Calculated properties

## 4H-SiC, Li diffusing interstitially, path: the lowest for long-range travel within one plane, charge +1
PBEsol results
remark: a rival form or path lies close; not checked against measurements
lowest principal component of the activation elastic dipole tensor, transition state minus the orientation average of the ground state (positive if the crystal expands): -2.8 eV
middle eigenvalue of ΔP = P_saddle − ⟨P_ground state⟩, with ⟨ ⟩ the average over orientations (positive for lattice expansion): 4.3 eV
maximum eigenvalue of the elastic dipole difference P_saddle − ⟨P_gs⟩, with ⟨ ⟩ the average over orientations (positive = expansive): 5.1 eV

## isolated neutral Se–Pd atom pair, lowest state found, head-on (180° c.m. scattering), c.m. energies
scalar-relativistic PBE0 results
remark: not checked against measurements
r_min(E = 1000 eV): 0.640 Å
r_min(E = 3000 eV): 0.4611 Å

## wurtzite ZnO doped with 4.17% Be on the cation sites, stress-free, one Zn₄₆Be₂O₄₈ SQS, most favourable unconstrained ferroelectric reversal path identified in a cell of 48 f.u.
HSE06 on r2SCAN+rVV10 geometries results
remark: not checked against measurements
polarization reversal barrier: 49.7 meV per formula unit

## CoF₂* dissociation to CoF* + F* at the (0001) surface of cobalt
r2SCAN+rVV10//rev-vdW-DF2 results
remark: this method puts whole depositions too far uphill
ΔE_rxn (species adsorbed separately): -0.26 eV

## electron-impact dissociative attachment of CrO₃ gas forming CrO₂ and O⁻
ωB97M-V//ωB97X-D3(BJ) results
remark: not checked against measurements; unsure, as CCSD(T) disagrees; the double hybrid and the other functionals disagree
thermochemical threshold at 0 K: 2.44 eV

## aqueous conversion of [NbO(C2H6O7P2)(OH)(H2O)2] (distorted octahedral, singlet, ligand bound by 2 phosphoryl O, protonated at alcohol O and phosphoryl O ×2) to [Nb(C2H6O7P2)(OH)3(H2O)] (octahedral, singlet, ligand bound by 2 phosphoryl O, protonated at alcohol O and phosphoryl O ×2), balanced by liquid water; ligand, in any protonation state: 1-hydroxyethane-1,1-diphosphonate
ωB97M-V/SMD//B3LYP-D4 with no outer waters results
remark: not checked against measurements
ΔG°(25 °C): 12.4 kJ mol⁻¹

## amorphous HfO2, one H2 molecule, at one cell's lowest site, centred 2.14 Å from the nearest atom of the undisturbed glass, closest contact H to O 2.08 Å
r2SCAN+rVV10 results
remark: not checked against measurements; a learned potential made the glass; bonds of the glass change; for the intact gas, which may also react with the glass
insertion energy (from the gas phase, negative when bound): 0.21 eV
zero-point energy correction to the solution energy: 0.16 eV

## pristine Pt(111) surface, reaction MoO2Cl2 → MoO2Cl* + Cl* (dissociative adsorption), 1.07 nm² supercell
transition-state theory on r2SCAN+rVV10 results
remark: this method missed its lab check on barriers; a higher saddle may lie on the way; a lower path may exist; its electronic state is in doubt; the saddle covers only a later part of the step; the saddle may be that of another motion
common logarithm of the rate constant in s⁻¹ for going from the path's initial state over the barrier at 100 °C: 11.4
common logarithm of the rate constant in s⁻¹ for going from the path's initial state over the barrier at 200 °C: 11.6
common logarithm of the rate constant in s⁻¹ for going from the path's initial state over the barrier at 300 °C: 11.8
common logarithm of the rate constant in s⁻¹ for going from the path's initial state over the barrier at 400 °C: 11.9

## HfCl₂Br₂ → HfClBr₂ + Cl (gas phase)
r2SCAN-D4//ωB97X-D3(BJ) results
remark: not checked against measurements
dissociation energy at 0 K: 5.24 eV

## NiAl [No. 221], free-standing (100) nanofilm (thickness 1.86 nm), 13-atomic-layer slab with two Al-terminated surfaces
PBEsol on rescaled r2SCAN geometries results
remark: not checked against measurements
energy per atom relative to the bulk crystal at 0 K (excess atoms referenced to Al metal): 0.119 eV per atom
excess energy per unit nominal surface area at 0 K with metallic aluminum as the reference for surplus atoms: 1.51 J/m²

## Y₃Cu₄Si₄ [No. 71], crystal structure from r²SCAN, cell edges a, b, c in order of increasing length
HSE06 results
(ρ₀λ)_a, constant mean free path: 21.4 ×10⁻¹⁶ Ω m²
(ρ₀λ)_b, constant mean free path: 31.8 ×10⁻¹⁶ Ω m²
resistivity–mean free path product for transport along c, constant-λ approximation: 50.0 ×10⁻¹⁶ Ω m²
ρ×λ figure of merit (constant mean free path, from the isotropic average of the conductivity tensor): 30.6 ×10⁻¹⁶ Ω m²

## gas-phase ion-pair formation e⁻ + Ta(NtBu)Cl → Ta(NtBu)⁺ + Cl⁻ + e⁻
ωB97M-V//ωB97X-D3(BJ) results
remark: not checked against measurements; spin-contaminated; a ground state's spin is unsure
thermochemical threshold at 0 K: 7.83 eV

## gaseous ScMe2, name: dimethylscandium
ωB97M-V without VV10//ωB97X-D3(BJ) results
remark: not checked against measurements
average static electronic dipole polarizability: 17.0 Å^3

## interstitial tungsten embedded within a suspended 2H-phase WS₂ monolayer subjected to 4% equibiaxial tension
r2SCAN+rVV10 results
ground-state charge for electron chemical potential at midgap: 0.00 e

## the gas-phase dissociative ionization e⁻ + BHF → BF⁺ + H + 2 e⁻
ωB97M-V//ωB97X-D3(BJ) results
remark: not checked against measurements
thermochemical threshold at 0 K: 13.03 eV

## amorphous InGaZnO4, H atom (neighbours Ga at 1.77 Å (which has 3 O), In at 1.84 Å (5 O), In at 2.44 Å (5 O); nearest O at 2.32 and 2.41 Å) at an O vacancy holding one H (charge 0; as H on metal; the missing O was bonded to 3 In and 1 Ga; nearest metals Ga at 1.7 Å, In at 2.0 Å, In at 2.3 Å, In at 2.5 Å and Ga at 3.4 Å)
r2SCAN results
remark: not checked against measurements; a learned potential made the glass; this form is never the stable one in HSE06
A_iso(¹H): 8.7 MHz
¹H hyperfine coupling tensor principal component (smallest in magnitude): 7.1 MHz
intermediate-magnitude principal value of the ¹H hyperfine tensor: 7.6 MHz
A_max(¹H) (hyperfine principal value of largest magnitude): 11.6 MHz

## gas-phase dissociative ionization e⁻ + InMe2(acac) → InMe(acac)⁺ + CH3 + 2 e⁻, acac: acetylacetonato
B2GP-PLYP-D3(BJ)//ωB97X-D3(BJ) results
remark: not checked against measurements
thermochemical threshold at 0 K: 8.50 eV

## the reaction Zn(C2H5)F* → Zn(C2H5)* + F* on Mo(110)
rev-vdW-DF2 results
remark: this method puts whole depositions too far uphill
ΔE_rxn (species adsorbed separately): -0.42 eV

## fluorinated (111) face of bixbyite-structured In₂O₃ carrying 10.1 fluorine atoms per square nanometer, surface In atom (bonded to 3 O and 3 F; 1.9 Å below the surface's top heavy atom; one of 3 alike)
HSE06 ΔSCF on r2SCAN+rVV10 geometries results
remark: its lab check passed, but had no case like this; one of several forms of this termination
In 3d5/2 BE shift from the substrate signal: 0.82 eV

## conversion of H₂O + Sn(OH)₃(OGa(OH)₂(H₂O)) to Ga(OH)₃(H₂O) + Sn(OH)₄ in water, 1 M undissociated species in pure water, implicit solvent only
ωB97M-V/SMD//B3LYP-D4 results
remark: checked against only a few measurements
reaction Gibbs energy Δ_rG at 25 °C: -2.6 kJ mol⁻¹
ΔE_elec of reaction: 31.8 kJ mol⁻¹

## OH-terminated amorphous Al₂O₃ (7.2 OH nm⁻²), reaction O-H* + MoF6 → O-MoF5* + HF at a full inhibitor layer of acetic acid (bound by AcOH + OH* → C2H3O2* + H2O; 5.4 per nm²), less one molecule per cell,, surface cell area 1.11 nm²
r2SCAN+rVV10 results
remark: one patch of a glass that a learned potential made; the reference layer relaxed to a lower form; the slab has a lower form
q_B(reacting O, TS) from Bader charge analysis: -1.41 e
q_B(reacting H, TS) from Bader charge analysis: 0.68 e
q_B(reacting Mo, TS) from Bader charge analysis: 3.13 e
q_B(reacting F, TS) from Bader charge analysis: -0.69 e

## amorphous In-Ga-Zn-O (In:Ga:Zn = 3:1:1), In atom (bonded to 5 O at 2.09 to 2.28 Å), defect-free, melt-quenched sample 3
LAK on r2SCAN geometries results
remark: such values missed their lab check, which had only other elements; a learned potential made the glass
QCC C_Q for In-115: -138 MHz

## gaseous MoO(OH)2⁺, doublet, cation of: dihydroxooxomolybdenum
ωB97X-D3(BJ) results
Hirshfeld charge q(Mo): 1.20 e
Hirshfeld charge of the lone O atom attached to the central Mo atom: -0.20 e
sum of the O and H Hirshfeld charges in each hydroxo ligand: 0.00 e
spin population (Hirshfeld) of the molybdenum atom: 0.93
integrated spin density on the monoatomic O ligand of the central Mo (Hirshfeld partitioning): 0.01
Hirshfeld spin population per hydroxo ligand: 0.03

## isolated neutral Fe–Tc atom pair, lowest state found, φ defined by V(r) = (Z_1Z_2e²/4πε_0r)φ(r)
scalar-relativistic r2SCAN results
remark: not checked against measurements; r2SCAN's free Tc atom has a configuration that isn't the lowest in CCSD(T)
V(r)/[Z₁Z₂e²/(4πε₀r)] at a separation of 0.9 Å: 0.00942
V(r)/[Z₁Z₂e²/(4πε₀r)] at a separation of 1 Å: 0.00610
V(r)/[Z₁Z₂e²/(4πε₀r)] at a separation of 1.1 Å: 0.00389
V(r)/[Z₁Z₂e²/(4πε₀r)] at a separation of 1.2 Å: 0.00239
V(r)/[Z₁Z₂e²/(4πε₀r)] at a separation of 1.3 Å: 0.00139
V(r)/[Z₁Z₂e²/(4πε₀r)] at a separation of 1.4 Å: 0.000748